Calculated properties

Within a learned potential, amorphous germanium-arsenic-tellurium (5 at.% Ge, 17 at.% As and 78 at.% Te) is found to have a density of 5.548 g/cm³, a number density of 28.830 atoms/nm³ and a mean coordination of 2.536. a-Hf-Si-Al-O (cation ratio Hf:Si:Al = 55:34:11) was studied in r2SCAN+rVV10 (remark: a learned potential made the glass), where its density equals 6.25 g/cm³. Within a learned potential, amorphous germanium-arsenic-tellurium-selenium (27 at.% Ge, 15 at.% As, 26.7 at.% Te and 31.3 at.% Se) is found to have a density of 4.696 g/cm³, a number density of 31.554 atoms/nm³ and a mean coordination of 2.723. a-Zr$_{21}$Hf$_{13.8}$La$_{2.6}$O$_{40.7}$N$_{21.9}$ was studied in r2SCAN+rVV10 (remark: a learned potential made the glass), where its density equals 7.102 g/cm³, its Young's modulus equals 139.280 GPa, its mean coordination of the cations equals 6.032, its mean bond length equals 2.170 Å and its formation energy equals -2.944 eV/atom.